Calculated properties

- (110) face of silicon with every top atom singly terminated by hydrogen and a subsequent HCl loading of 3.2 nm⁻², recoil ejection of Cl from the surface, kick along the outward normal to the Cl atom, which has 1 Cl-Si bond to the surface and is outermost, 1.25 nm² cell at 0 K, one trajectory after a recoil of 5.304 eV, the departing fragment being the kicked atoms with any ligands that hung on them, less any that have broken away: r²SCAN molecular dynamics force opposing the fragment's departure at 9.88 fs 2.33 eV/Å, force opposing the fragment's departure at 21.43 fs 2.56 eV/Å, force opposing the fragment's departure at 34.54 fs 2.38 eV/Å, force opposing the fragment's departure at 52.14 fs 2.25 eV/Å, force opposing the fragment's departure at 159.94 fs 1.12 eV/Å, force opposing the fragment's departure at 222.37 fs 2.72 eV/Å
- clean Cu(111) + 6.1 N/nm², recoil ejection of CuN from the surface, kick along the outward normal to the group CuN as a whole with ligands that it shared with its neighbours, which has 5 Cu-Cu, 1 Cu-N and 3 N-Cu bonds to the surface and whose Cu is outermost, 0.66 nm² cell at 0 K, one trajectory after a recoil of 8.445 eV, the departing fragment being the kicked atoms with any ligands that hung on them, less any that have broken away: r²SCAN molecular dynamics force opposing the fragment's departure at 12.96 fs 4.15 eV/Å, force opposing the fragment's departure at 25.81 fs 4.96 eV/Å, force opposing the fragment's departure at 40.36 fs 4.25 eV/Å, force opposing the fragment's departure at 65.44 fs 0.83 eV/Å, force opposing the fragment's departure at 96.31 fs -0.94 eV/Å, force opposing the fragment's departure at 135.61 fs 0.42 eV/Å